Computed values

Formula  System  Functional  Remark  Result
amorphous gallium-zinc oxide (1:2 Ga:Zn)  Zn atom (bonded to 4 O; 3.67 Å from the defect) at an O vacancy (charge +2; the missing O was bonded to 1 Ga and 3 Zn; nearest metals Zn at 2.1 Å, Ga at 2.3 Å, Zn at 2.5 Å, Zn at 2.7 Å and Zn at 2.9 Å)  r²SCAN  such values missed their lab check; a learned potential made the glass; includes a lasting rearrangement of the glass  ⁶⁷Zn quadrupolar coupling constant C_Q 47.6 MHz; electric-field-gradient (EFG) asymmetry η 0.38
amorphous indium-zinc oxide (1:5 In:Zn)  Zn atom (bonded to 4 O; 3.54 Å from the defect) at an O vacancy (charge 0; the missing O was bonded to 1 In and 3 Zn; nearest metals Zn at 1.7 Å, Zn at 1.9 Å, Zn at 2.0 Å, In at 2.6 Å and Zn at 3.1 Å)  LAK on r2SCAN geometries  such values missed their lab check; a learned potential made the glass; it may ionize in a larger cell  ⁶⁷Zn quadrupolar coupling constant C_Q 24.1 MHz
amorphous In-Ga-Zn oxide (In:Ga:Zn = 1:1:4)  Zn atom (bonded to 4 O; 3.72 Å from the defect) at an O vacancy (charge 0; the missing O was bonded to 2 In and 2 Zn; nearest metals In at 1.5 Å, Zn at 1.8 Å, Zn at 2.2 Å, Ga at 3.0 Å and In at 3.1 Å)  HSE06 on r2SCAN geometries  such values missed their lab check; a learned potential made the glass; the sign means little, as η is near 1  ⁶⁷Zn quadrupolar coupling constant C_Q 18.1 MHz
amorphous gallium-zinc oxide (1:5 Ga:Zn)  Zn atom (bonded to 3 O; to 4 O without the defect; 2.02 Å from the defect) at an O vacancy (charge 0; the missing O was bonded to 4 Zn; nearest metals Zn at 1.6 Å, Zn at 1.7 Å, Zn at 1.7 Å, Zn at 2.0 Å and Zn at 3.1 Å)  r²SCAN  such values missed their lab check; a learned potential made the glass  ⁶⁷Zn quadrupolar coupling constant C_Q 37.9 MHz; electric-field-gradient (EFG) asymmetry η 0.33